DFT results

formula  space group  system  functional  remark  result
L1₂-ordered AgPt3  -  Pb substitutional on Ag (PbAg), 1 in 8  PET-OMat-S (machine-learned potential)  -  substitutional energy -0.1 eV
AlPtW3Nb3  R3  -  PET-OMat-S (machine-learned potential)  -  polycrystalline shear wave velocity 2.640 km s⁻¹; Debye temperature (elastic) 344.0 K
Ti3S4Se2  P3m1  Te substituting for Se (site 2 of 2), 1 in 8  r²SCAN+SOC  -  density of states N(E) averaged over approximately E_F ± 0.4 eV 0.256 states/eV per atom
paramontroseite VO2  Pnma  (100) surface, 18.5 Å film  HSE06  doubtful: it includes the strain energy of another functional's geometry  surface energy 0.6 J/m2
YZn2Ga2  I4/mmm  -  PET-OMAD-S (machine-learned potential)  -  C44 42.43 GPa; Poisson's ratio (Voigt–Reuss–Hill average) 0.299
Cd7Se6Te  R3m  Cu substitutional on Cd (CuCd) (site 5 of 7), 1 in 21  r²SCAN  doubtful  cell spin magnetic moment 0.497 μB; maximum site-projected spin moment 0.121 μB
(001) Pt3Hf2 surface  I4/mmm  21.8 Å film  PBEsol  -  vacuum work function 5.2 eV
Cu5Si  P-62m  neutral Si vacancy (VSi), 36-atom cell  HISS  -  density of states N(E) averaged over approximately E_F ± 0.4 eV 0.219 states/eV per atom
ZrCu2Cs2Te4  C222  Lu substitutional on Zr (LuZr), 1 in 4  r²SCAN  -  substitutional energy 0.4 eV
(100) VZn2O4 surface  C2/m  15.2 Å film  r²SCAN  -  VBM depth below vacuum 5.1 eV
BaZn2Sb2  Pnma  -  LDA  doubtful: it includes the strain energy of another functional's geometry  formation energy -0.5 eV per atom
ZrBi2SrO6  R3  neutral Bi on the Sr site (BiSr), 40-atom cell  r²SCAN0  -  theoretical occupied-unoccupied gap 2.537 eV; cell spin magnetic moment 1 μB; maximum site-projected spin moment 0.204 μB
InAg5F8  C2/m  neutral Ag self-interstitial (Ag_i), 28-atom cell  r²SCAN  -  maximum host-atom displacement 2.128 Å
TaRh2Ni  I4/mmm  (100) surface, 7.7 Å film  r²SCAN  -  theoretical bandgap 0.0 eV
TiPd7  Fm-3m  neutral Ti vacancy, 32-atom cell  r²SCAN  -  average outward displacement of the defect's nearest neighbors 0.046 Å; maximum host-atom displacement 0.046 Å
Cd3HgSe2Te2  Amm2  neutral O interstitial, 32-atom cell, from the pure elements  r²SCAN+rVV10  -  defect formation energy -0.3 eV
CrSr2BaF8  P-1  -  PBEsol+SOC  -  magnetic moment per atom 0.3 Bohr magnetons per atom
KRuO4  I41/a  Sr substituting for K, 1 in 4  PBEsol+DMFT  -  long-time d-shell moment in the paramagnet (maximum over sites) 0.769 μB; maximum equal-time d-shell moment 1.766 μB
(110) ordered RuGe0.5Sn0.5 surface  P4/mmm  6.5 Å film  optB88-vdW  -  density of states N(E) averaged over approximately E_F ± 0.2 eV 0.969 states/eV per atom
(100) ordered AlP0.5As0.5 surface  Pmn21  5.9 Å film  MS1  -  theoretical minimum direct band gap 1.668 eV
InGa3Al2N6  P31m  (10-10) surface, 14.5 Å film  HSE06  -  theoretical minimum direct band gap 3.154 eV
NiCaSi3  I4mm  -  PET-OMat-S (machine-learned potential)  -  mean atomic volume 16 Å³/atom
W2MoVO8  Cmm2  (010) surface, 10.2 Å film  PBEsol  doubtful  vacuum work function 5.2 eV
Y3Sc2InN6  Cm  Pb substituting for Y (site 2 of 3), 1 in 6  AK13  doubtful  theoretical largest energy gap near the Fermi level 0.367 eV
ordered Mg0.5Hg0.5Te  I-42d  -  r²SCAN+D3(BJ)  -  formation energy -0.6 eV per atom
(100) Zn2WTi5 surface  I4/mmm  4.5 Å film  HISS  doubtful: it includes the strain energy of another functional's geometry  surface energy 2.3 J/m2
ordered Ga0.75Al0.25P0.5As0.5  Cmm2  neutral Al on the As site (AlAs), 32-atom cell, from the pure elements  PET-OMat-S (machine-learned potential)  -  defect formation energy 2.7 eV
GaAlHgSe2  C2/m  -  LDA  -  mean atomic volume 25 Å³/atom
HfPdAs  P-62m  (10-10) surface, 5.7 Å film  rev-vdW-DF2  -  theoretical bandgap 0.0 eV
OsO2Cl2  -  neutral Os on the Cl site (OsCl) in a sheet, 20-atom cell  r²SCAN+SOC  -  density of states N(E) averaged over approximately E_F ± 0.4 eV 0.578 states/eV per atom
Al2FeRu  Fm-3m  Pb substitutional on Al (PbAl), 1 in 16  r²SCAN+rVV10  doubtful: it includes the strain energy of another functional's geometry  substitutional energy 2.3 eV
ZnCu6Pt  P4/mmm  neutral Pt vacancy (VPt), 32-atom cell, from the pure elements  PET-OMat-S (machine-learned potential)  -  defect formation energy 1.9 eV